DFT results

AlNb$_4$C$_3$ MAX phase (r²SCAN geometry) was studied in r2SCAN+SOC, where its ballistic conductance per area (across the (0001) plane) equals 0.224 ×10¹⁵ S/m², its ballistic conductance per area (across the (10-10) plane) equals 0.366 ×10¹⁵ S/m², its ballistic conductance per area (across the (11-20) plane) equals 0.372 ×10¹⁵ S/m² and its ballistic conductance per area (across the (10-11) plane) equals 0.365 ×10¹⁵ S/m².